LDA on r2SCAN+rVV10 geometries run on shorted metal-ferroelectric-metal structure of Pca2_1 Hf0.5Zr0.5O2(111) with Ru(0001) as top and bottom electrodes, 6 cation planes thick, ordered alloy, hcp Ru strained to fit the film, single domain, polarization counted from cubic fluorite, with Ga in place of all the outermost cations and 1/2 O removed for each outermost cation at its top interface (remark: not checked against measurements; an interface reacted) finished: difference between the polarities in the two interfaces' mean electron barrier (polarized up minus down) = 0.15 eV, energy difference between the polarities (polarized up minus down) = -0.64 J/m²